DFT-PBE run on Sc2Ge2Se5, sheet, -1% biaxial strain in its plane finished: ionization potential = 5.59 eV
DFT-PBE run on MgRuSn4 in I4/mcm, tetragonal, +2.4% (001) biaxial strain finished: mean in-plane stress, positive in tension = 3.508 GPa